Calculated properties

Ti3MoAl8 in Imm2, -1% uniaxial strain along [100] by r2SCAN => density of states within about 0.4 eV of the Fermi level 0.507 states/eV per atom
HfMn6Ga6 in P6/mmm by PET-OMat-S (machine-learned potential) => lowest optical phonon at the zone centre (negative if imaginary) 63.65 cm⁻¹
Fe2SnGe in P-6m2 by PBEsol => formation energy -0.09 eV/atom
CaReSbBi in I4/mmm by MACE-MPA-0 (machine-learned potential) (remark: without LO-TO splitting) => highest zone-center phonon 151 cm-1